tetragonal FeON in I4/mmm was studied in r²SCAN shifted to the HSE06 gap, where its refractive index for 589 nm light polarised normal to the c axis equals 2.12 and its index of refraction for c-polarized light (589 nm) equals 8.66.

Within r²SCAN shifted to the HSE06 gap, orthorhombic SrHfO$_{3}$ in Pnma is found to have a refractive index along the a axis at 589 nm of 1.98, a refractive index for 589 nm light polarised parallel to the b-axis of 1.98 and an index of refraction for c-polarized light (589 nm) of 1.99.

triclinic Yb$_{2}$(C$_{2}$O$_{4}$)(HPO$_{3}$)$_{2}$·4H$_{2}$O in P-1 was studied in r²SCAN shifted to the HSE06 gap, where its refractive index at 589 nm for light polarized at 44° to b equals 1.52, its refractive index at 589 nm for light polarized at 46° to b equals 1.57 and its refractive index (589 nm, 37° from c) equals 1.61.

monoclinic Li$_{4}$PtRhO$_{6}$ in C2 was studied in r²SCAN shifted to the HSE06 gap, where its refractive index for 589 nm light polarised parallel to the b-axis equals 2.02, its refractive index approximately perpendicular to (001) at a wavelength of 589 nm equals 2.10 and its RI at 589 nm (vibration direction 9° from a) equals 2.63.

Within r²SCAN shifted to the HSE06 gap, orthorhombic Li$_{2}$MgSiSe$_{4}$ in Pmn2$_{1}$ is found to have a refractive index along the a axis at 589 nm of 2.24, a refractive index for 589 nm light polarised parallel to the b-axis of 2.23 and an index of refraction for c-polarized light (589 nm) of 2.25.

Within r²SCAN shifted to the HSE06 gap, CaB2S4 in P21/c is found to have a refractive index (589 nm, 52° from c) of 2.29, a RI at 589 nm (vibration direction 32° from a) of 2.34 and a refractive index for 589 nm light polarised parallel to the b-axis of 2.37.

Rb2Sr(SeO3)2 in R-3m was studied in r²SCAN shifted to the HSE06 gap, where its refractive index for 589 nm light polarised normal to the c axis equals 1.77 and its index of refraction for c-polarized light (589 nm) equals 1.64.

trigonal NiGaTeO$_{6}$ in P-31c was studied in r²SCAN+U shifted to the HSE06 gap, where its refractive index for 589 nm light polarised normal to the c axis equals 1.38 and its index of refraction for c-polarized light (589 nm) equals 0.63.

Within r²SCAN shifted to the HSE06 gap, SrRuO4Cl in P-1 is found to have a refractive index (589 nm, 49° from c) of 1.66, an index of refraction at 589 nm approximately perpendicular to the bc-plane of 1.91 and a refractive index at 589 nm for light polarized at 37° to b of 2.13.

Within r²SCAN+rVV10 shifted to the HSE06 gap, monoclinic Tl$_{3}$SmY$_{2}$Se$_{6}$ in C2/m is found to have a refractive index along the a axis at 589 nm of 2.94, a refractive index for 589 nm light polarised parallel to the b-axis of 2.94 and a refractive index at 589 nm normal to the ab plane of 3.06.

hexagonal Fr$_{3}$OI in P6$_{3}$/mmc was studied in r²SCAN+rVV10 shifted to the HSE06 gap, where its refractive index for 589 nm light polarised normal to the c axis equals 1.99 and its index of refraction for c-polarized light (589 nm) equals 2.02.

Within r²SCAN+U shifted to the HSE06 gap, tetragonal CrAsO$_{4}$ in I4$_{1}$md is found to have a refractive index for 589 nm light polarised normal to the c axis of 2.14 and an index of refraction for c-polarized light (589 nm) of 2.32.

Hg2PuF8 in C2 was studied in r²SCAN shifted to the HSE06 gap, where its refractive index (589 nm, 17° from c) equals 1.69, its RI at 589 nm (vibration direction 27° from a) equals 1.72 and its refractive index for 589 nm light polarised parallel to the b-axis equals 1.72.

Within r²SCAN+U shifted to the HSE06 gap, orthorhombic KFe$_{3}$F$_{9}$ in Amm2 is found to have a refractive index along the a axis at 589 nm of 1.54, a refractive index for 589 nm light polarised parallel to the b-axis of 1.67 and an index of refraction for c-polarized light (589 nm) of 1.58.

Within r²SCAN shifted to the HSE06 gap, LiTlCuF6 in P-31c is found to have a refractive index for 589 nm light polarised normal to the c axis of 1.65 and an index of refraction for c-polarized light (589 nm) of 1.66.

hexagonal LaBr3 in P63/m was studied in r²SCAN+rVV10 shifted to the HSE06 gap, where its refractive index for 589 nm light polarised normal to the c axis equals 2.06 and its index of refraction for c-polarized light (589 nm) equals 2.11. When LaBr3 (P63/m) is measured, the refractive index is 2.05 (Ce-doped).

Within r²SCAN shifted to the HSE06 gap + SOC, trigonal PbHfCl$_{6}$ in P-31c is found to have a refractive index for 589 nm light polarised normal to the c axis of 2.01 and an index of refraction for c-polarized light (589 nm) of 1.90.

Within r²SCAN+rVV10 shifted to the HSE06 gap, tetragonal KFeAs in P4/nmm is found to have a refractive index for 589 nm light polarised normal to the c axis of 4.84 and an index of refraction for c-polarized light (589 nm) of 2.91.

triclinic Rb$_{3}$Ag$_{2}$HAs$_{4}$O$_{14}$ in P-1 was studied in r²SCAN shifted to the HSE06 gap, where its refractive index at 589 nm for light polarized at 47° to b equals 1.68, its refractive index (589 nm, 33° from c) equals 1.83 and its refractive index along the a axis at 589 nm equals 3.10.

Cs3Li2CeCl9 in P-3m1 was studied in r²SCAN+rVV10 shifted to the HSE06 gap, where its refractive index for 589 nm light polarised normal to the c axis equals 1.82 and its index of refraction for c-polarized light (589 nm) equals 1.86.

orthorhombic BaBiSe$_{3}$ in P2$_{1}$2$_{1}$2$_{1}$ was studied in r²SCAN shifted to the HSE06 gap + SOC, where its refractive index along the a axis at 589 nm equals 3.52, its refractive index for 589 nm light polarised parallel to the b-axis equals 3.34 and its index of refraction for c-polarized light (589 nm) equals 3.35.

monoclinic CrV$_{3}$O$_{8}$ in Cm was studied in r²SCAN+U shifted to the HSE06 gap, where its refractive index for 589 nm light polarised parallel to the b-axis equals 2.06, its index of refraction for 589 nm light polarized perpendicular to the bc-plane equals 2.56 and its index of refraction for c-polarized light (589 nm) equals 2.78.

Within r²SCAN+rVV10 shifted to the HSE06 gap, C10H9ClN2O6 in P-1 is found to have a RI at 589 nm (vibration direction 38° from a) of 1.63, a refractive index at 589 nm for light polarized at 56° to b of 1.83 and a refractive index at 589 nm for light polarized at 39° to b of 1.91.

triclinic Sr$_{2}$HIO$_{6}$ in P1 was studied in r²SCAN shifted to the HSE06 gap, where its refractive index (589 nm, 34° from c) equals 1.80, its refractive index at 589 nm for light polarized at 33° to b equals 1.82 and its RI at 589 nm (vibration direction 42° from a) equals 1.84.

monoclinic Co(OH)$_{2}$ in C2/m was studied in r²SCAN+U+rVV10 shifted to the HSE06 gap, where its refractive index (589 nm, 25° from c) equals 1.76, its RI at 589 nm (vibration direction 26° from a) equals 1.78 and its refractive index for 589 nm light polarised parallel to the b-axis equals 1.79.

C6H5N5 in Cc was studied in r²SCAN+rVV10 shifted to the HSE06 gap, where its RI at 589 nm (vibration direction 29° from a) equals 1.53, its refractive index for 589 nm light polarised parallel to the b-axis equals 2.12 and its refractive index (589 nm, 33° from c) equals 2.16.

Within r²SCAN+rVV10 shifted to the HSE06 gap, monoclinic NaTlCa$_{2}$Cl$_{8}$ in P2/m is found to have a refractive index (589 nm, 29° from c) of 1.80, a RI at 589 nm (vibration direction 29° from a) of 1.84 and a refractive index for 589 nm light polarised parallel to the b-axis of 1.86.

Within r²SCAN shifted to the HSE06 gap, Rb4IrO5 in I4 is found to have a refractive index for 589 nm light polarised normal to the c axis of 2.17 and an index of refraction for c-polarized light (589 nm) of 1.85.

monoclinic FrAg$_{2}$AuS$_{2}$ in C2/m was studied in r²SCAN+rVV10 shifted to the HSE06 gap, where its refractive index (589 nm, 10° from c) equals 2.30, its refractive index for 589 nm light polarised parallel to the b-axis equals 2.45 and its RI at 589 nm (vibration direction 13° from a) equals 2.62.

Within r²SCAN shifted to the HSE06 gap, hexagonal CdO in P6$_{3}$/mmc is found to have a refractive index for 589 nm light polarised normal to the c axis of 2.19 and an index of refraction for c-polarized light (589 nm) of 2.45. In experiments on CdO (phase not stated), the refractive index is 2.49 (lithium light) and the refractive index is 2.49 (298 K, lithium line).

tetragonal Ag$_{4}$NiF$_{6}$ in P4/mnc was studied in r²SCAN+U shifted to the HSE06 gap, where its refractive index for 589 nm light polarised normal to the c axis equals 1.82 and its index of refraction for c-polarized light (589 nm) equals 1.79.

triclinic C$_{15}$H$_{15}$F$_{2}$NO$_{3}$ in P-1 was studied in r²SCAN+rVV10 shifted to the HSE06 gap, where its refractive index (589 nm, 11° from c) equals 1.51, its RI at 589 nm (vibration direction 26° from a) equals 1.79 and its refractive index at 589 nm for light polarized at 23° to b equals 1.90.